Ta (Im-3m), free-standing 0.5 nm thick (100) film, 3 atomic layers by RPBE on rescaled r2SCAN geometries (remark: not checked against measurements) => energy per atom relative to the bulk crystal at 0 K 1.082 eV/atom, surface excess energy based on nominal area at 0 K 2.33 J m⁻²
NiSi (Pnma), free-standing 1.19 nm diameter [100] nanowire, 48 atoms per repeat, as Ni24Si24 by r2SCAN meta-GGA (remark: not checked against measurements) => energy per atom relative to the bulk crystal at 0 K 0.476 eV/atom, surface excess energy based on nominal area at 0 K 1.91 J m⁻²
IrAl (Pm-3m), free-standing 1.06 nm thick (110) film, 5 atomic layers by r2SCAN meta-GGA (remark: not checked against measurements) => energy per atom relative to the bulk crystal at 0 K 0.327 eV/atom, surface excess energy based on nominal area at 0 K 2.07 J m⁻²
cobalt disilicide (Fm-3m), unsupported (111) film with a thickness of 0.31 nm, made, slab of 3 atomic layers cleaved to leave Si 0.77 Å above the underlying Co plane on each face by PBEsol on rescaled r2SCAN geometries (remark: not checked against measurements) => energy per atom relative to the bulk crystal at 0 K 0.826 eV/atom, surface excess energy based on nominal area at 0 K 1.62 J m⁻²